Calculations on SiCl$_4$ on an a-Ta$_2$O$_5$ surface with an OH density of 4.7 nm⁻² (non-dissociative adsorption, θ = 0.79 nm⁻²) with r²SCAN+rVV10 (remark: one small patch, and a learned potential made the glass; the surface is metastable, as it has a lower form; at best metastable, as a reacted form is lower in r2SCAN+rVV10) yield a shortest nonbonded distance from adsorbate Cl to surface Ta of 3.98 Å and a largest change in Si-Cl bond length on adsorption of 0.010 Å.